1. Sr$_{2}$Ti$_{2}$O$_{5}$ (P4/mmm, #123): GGA-PBEsol density 4.99 g/cm³, states at Fermi level 0.37 per eV per atom
2. Ti$_{3}$ON (Imm2, #44): r2SCAN meta-GGA density 5.15 g/cm³, cohesive energy 6.28 eV/atom, states at Fermi level 0.639 per eV per atom
3. NaLiNiH$_{4}$ (Pmmm, #47): GGA-PBEsol phonon-limited resistivity at 300 K along the best direction 4.37 μΩ cm, ratio of the highest to the lowest resistivity by direction 9.16, phonon-limited resistivity at 77 K by Ziman's formula 0.87 μΩ cm, rise of the phonon-limited resistivity with temperature at 300 K 0.50 % per K, Drude lifetime of the electrons at 300 K 75.2 fs, plasma energy in PBEsol 2.51 eV
4. GeNbS4 (P-3m1): r2SCAN meta-GGA width of the hyperbolic range of photon energy 0.55 eV, chroma C* 1, lightness L* 54, redness a* 1, yellowness b* -1, least plasma energy over polarisations 0.23 eV
5. RbNb(PO$_{4}$)$_{2}$ (C2/c, #15): r2SCAN meta-GGA volume 16 Å³/atom
6. NbSe$_{2}$Cl$_{2}$ (C2/m, #12): HSE06 hybrid DFT energy of formation -1.1 eV/atom
7. MgPdCd (I4mm, #107): r2SCAN meta-GGA theoretical band gap 0.0 eV
8. SrAgBi (P6$_{3}$/mmc, #194): HSE06 hybrid DFT theoretical band gap 0.0 eV
9. Tl$_{4}$TiS$_{4}$ (P2$_{1}$/c, #14): r2SCAN+rVV10 net moment 0.0 μB/atom
10. Mg$_{6}$GeN$_{2}$S (P4/mmm, #123): HSE06 hybrid DFT theoretical least direct gap 0.46 eV, density 3.12 g/cm³
11. CuScTe$_{2}$ (P3m1, #156): a calculation of effective masses (r2SCAN on HSE06's structure, without spin-orbit coupling) hole mass in the lightest direction 0.276 mₑ, hole mass in the heaviest direction 0.522 mₑ, holes' distance to the next band at their edge 0.00 eV
12. delafossite LaCuO2 (R-3m): r2SCAN meta-GGA density-of-states mass of the electrons 1.91 mₑ, electron mass in the lightest direction 0.68 mₑ, electron mass in the heaviest direction 1.17 mₑ, electrons' distance to the next band at their edge 1.73 eV, density-of-states mass of the holes 15.23 mₑ, hole mass in the lightest direction 1.87 mₑ
13. KPdPb (P21/m): r2SCAN meta-GGA phonon-limited resistivity at 300 K along the best direction 31.65 μΩ cm, ratio of the highest to the lowest resistivity by direction 58.95, phonon-limited resistivity at 77 K by Ziman's formula in r2SCAN 15.36 μΩ cm, rise of the phonon-limited resistivity with temperature at 300 K in r2SCAN 0.337 % per K, Drude lifetime of the electrons at 300 K in r2SCAN 7.9 fs, plasma energy in r2SCAN 3.11 eV
14. CaCu5-type SrCu$_{5}$: r2SCAN meta-GGA density 7.16 g/cm³, energy above competing phases 0 meV/atom, cohesive energy 3.59 eV/atom, states at Fermi level 0.47 per eV per atom
15. Ra$_{5}$Ba$_{3}$Te$_{8}$I$_{8}$ (Cm, #8): r2SCAN+rVV10 density 6.04 g/cm³, cohesive energy 3.69 eV/atom
16. double perovskite barium lutetium tantalate: r2SCAN meta-GGA density 8.19 g/cm³, energy above competing phases -100 meV/atom, cohesive energy 6.83 eV/atom
17. Cs$_{6}$W$_{2}$MoO$_{12}$ (Fddd, #70): r2SCAN meta-GGA net moment 0.0 μB/atom
18. KSrBi (P4/nmm, #129): r2SCAN+rVV10 density 4.13 g/cm³, energy above competing phases 55 meV/atom, cohesive energy 2.63 eV/atom
19. Li3AlAs2 (Ibam): r2SCAN+rVV10 net moment 0.0 μB/atom
20. Sr$_{3}$WN$_{4}$ (P$\bar{4}$2$_{1}$c, #114): r2SCAN with independent particles and HSE06's gap electronic permittivity by independent particles 5.36, Abbe number 15.3, spread of the onset of absorption between polarisations 0.10 eV, absorption coefficient at 589 nm 0.00 per μm
21. CsMnCrI$_{6}$ (C2, #5): r2SCAN+U volume 41 Å³/atom
22. SrAs (P6$_{3}$/mmc, #194): r2SCAN meta-GGA net moment 0.0 μB/atom
23. Ge$_{2}$TeI$_{2}$ (R$\bar{3}$m, #166): r2SCAN meta-GGA hole mass in the heaviest direction 1.01 mₑ, holes' distance to the next band at their edge 1.29 eV, electrons' least distance to the next band, among the states near their edge 0.00 eV, holes' least distance to the next band, among the states near their edge 0.95 eV, mean electron mass within the layers in r2SCAN 0.43 mₑ
24. MgAl$_{2}$ (I4/mmm, #139): r2SCAN meta-GGA mean ε2 of the transitions between bands from 800 to 2500 nm 48.0, mean absorption of a small sphere in water from 700 to 1350 nm 1.5 μm² per μm³, mean absorption of a small sphere in water from 400 to 700 nm 3.8 μm² per μm³